Q: What does RPBE give for hydrogen at the coincidence-lattice interface of iridium (111) with the oxygen-terminated (0001) face of α-quartz SiO2 (Γ = 1/0.83 atoms/nm², 13:4 interface supercell, twisted by 13.9°, SiO2 lattice strained -0.4% and -0.4%) (remark: the same calculation in r2SCAN missed its lab check; an idealized interface, with no sites tried inside the SiO2; the partner has distorted; the fracture surfaces are metastable; the bare oxygen-rich face may have a lower form)?
A: The Rice-Wang change in the work of separation per solute atom (negative if embrittling) (solute on the Ir fracture surface) is 0.70 eV.

Q: What does DFT (PBEsol) give for Co at the Σ9 (221)[1-10] symmetric tilt grain boundary in fcc Cu (one solute atom per 0.77 nm²) (remark: only its sign in r2SCAN was checked against measurements)?
A: The Rice-Wang change in the work of separation per solute atom (negative if embrittling) (solute at its most stable site on either fracture surface) is 0.07 eV.

Q: What does r2SCAN meta-GGA give for O in hcp Ru at the symmetric tilt grain boundary with boundary plane (11-22) and rotation axis [1-100] (one segregated atom for every 0.95 nm² of boundary) (remark: only its sign was checked against measurements; the host has moments that may be an artifact)?
A: The Rice-Wang change in the work of separation per solute atom (negative if embrittling) (solute left where the cleavage finds it) is -3.58 eV and the change in the work of separation per area (solute left where the cleavage finds it) is -0.61 J/m².

Q: What does DFT (PBEsol) give for In at the Mo Σ3 (112) symmetric tilt GB with [1-10] tilt axis (bcc) (one segregated atom for every 0.73 nm² of boundary) (remark: only its sign in r2SCAN was checked against measurements)?
A: The Rice-Wang change in the work of separation per solute atom (negative if embrittling) (solute at its most stable site on either fracture surface) is -2.08 eV.